Simulation summary

Formula  Case  Functional  Remark  Core-level C 1s binding energy (from the vacuum level of the adsorbate-free surface, calibrated to one measured line) [eV]
(101) surface of α-cristobalite SiO$_{2}$ with a single-silanol density of 4.9 nm⁻²  C atom (in C2H5Cl3Mo; bonded to 3 H and C) of the adsorbed product of the step O-MoCl4* + BEt3 → O-MoEtCl3* + BEt2Cl (earlier: MoCl5 binds at O-H and loses Cl as HCl), coverage 0.61 per nm²  PBEsol ΔSCF on r²SCAN+rVV10 geometries  its lab check passed, but had no case like this; the product may have lower forms  290.45